DFT results

[PBEsol ΔSCF on r2SCAN+rVV10 geometries] bare Cu(111), surface Cu atom (bonded to 9 Cu, and to Nb of the adsorbate; level with the adsorbate-free surface's top heavy atom) beside intact adsorbed NbF5, coverage 1.14 per nm² (remark: its lab check passed, but had no case like this): binding energy of the Cu 2p3/2 photoemission line (zero at the Fermi level, calibrated using one measured line) = 932.70 eV, XPS chemical shift of Cu 2p3/2 from the substrate component = -0.11 eV